{"compound": "hydroxylated α-cristobalite SiO2(101) (single silanols, 4.9 OH/nm²)", "system": "band of the antisymmetric Si-O stretch of O bonded to two Si (one mode per cell) at the reacting site after the step O-H* + SiMe2(NMe2)2 → O-SiMe2(NMe2)* + HNMe2, 1.6 nm² cell", "method": "rev-vdW-DF2", "remark": "such values missed their lab check in r2SCAN+rVV10; the product may have lower forms", "harmonic wavenumber [cm-1]": 1068}
{"compound": "low-density amorphous InGaZnO4 (4.75 g/cm³)", "system": "O atom (bonded to 2 Ga and 1 Zn; 3.37 Å from the defect) at an O vacancy holding one H (charge -1; as H on metal; the missing O was bonded to 3 In; nearest metals In at 2.0 Å, In at 2.2 Å, In at 2.3 Å, Ga at 3.2 Å and Zn at 3.6 Å)", "method": "HSE06 on r2SCAN geometries", "remark": "such values missed their lab check; a learned potential made the glass; it may ionize in a larger cell; metals trap two of the electrons, and in HSE06 such forms are almost never as stable as charge +1", "quadrupole coupling C_Q of ¹⁷O [MHz]": 5.91}